DFT results

Compound & Space group & Functional & Remark & E_f [eV/atom] \\
\hline
NiCu4Al2 & I4mm & HSE06 hybrid DFT & doubtful: it includes the strain energy of another functional's geometry & -0.03 \\
Ti₂Au₂AlTl & No. 115 & MS1 & - & -0.42 \\
MnFe & Pm-3m & RPA@PBEsol & doubtful: it includes the strain energy of another functional's geometry & 0.12 \\
scandium orthophosphate (ScPO₄) & No. 180 & DFT (PBEsol) & - & -2.90 \\